- α-Al2O3 in R-3c, interstitial Ga, in the lowest form on its migration path: GGA-PBEsol (remark: a rival form or path lies close; not checked against measurements) P_min (q = +1, EF at VBM), lowest principal value of the elastic dipole tensor Pij (P > 0 for expansion) 25.9 eV, intermediate principal value of the elastic dipole tensor (positive = expansive) for charge state +1, Fermi level at the VBM 25.9 eV, P_max(q = +1, EF = E_VBM), largest eigenvalue of the elastic dipole tensor (positive = expansion) 48.3 eV